DFT results

Compound	System	Functional	Remark	Result
S diffusion along the coincidence interface of Cu(111) with Al-terminated wurtzite AlN(0001)	commensurate 13:9 interface supercell, rotated 13.9°, AlN strained -2.2%/-2.2%	RPBE	the same calculation in r2SCAN missed its lab check; an idealized interface	segregation energy from the energetically most favorable site in bulk copper (negative if exothermic) -1.22 eV
F at the Σ11 (332)[1-10] symmetric tilt grain boundary in fcc Cu	0.83 solute atoms per nm²	RPBE	the same calculation in r2SCAN missed its lab check	segregation energy at the most stable site, relative to the most stable site in bulk Cu (negative = bound) -0.71 eV
Mn interface diffusion at the Cu(111) ∥ Ti(0001) CSL interface	4:3 lattice match, 30° rotation, strains of -0.6% and -0.6% in Ti	r2SCAN	this method missed its lab check; an idealized interface	segregation energy from the energetically most favorable site in bulk copper (negative if exothermic) 0.01 eV
Ru diffusion along the coincidence interface of Cu(111) with two sheets of graphene	coincidence lattice of 12:13 surface meshes, azimuthal rotation 16.1°, graphene strained by -1.5% and -1.5%	rev-vdW-DF2	the same calculation in r2SCAN missed its lab check; an idealized interface	segregation energy from the energetically most favorable site in bulk copper (negative if exothermic) 0.14 eV